Computed values

Task: estimate the r2SCAN with independent particles and G0W0's gap, at 193 nm result for Li2CaO2 (lithium calcium oxide) (P-3m1) (gap: G0W0, wavelength: 193, thickness: 500).
Answer: n at 193 nm (for ħω < direct E_g) 1.93 and double refraction at 193 nm (if that is longer than the direct-gap wavelength) 0.011

Q: What does r2SCAN with independent particles and HSE06's gap, at 193 nm give for ZrSiO4 (I41/amd) (gap: HSE06, wavelength: 193, thickness: 500)?
A: The n at 193 nm (for ħω < direct E_g) is 2.36 and the double refraction at 193 nm (if that is longer than the direct-gap wavelength) is 0.015.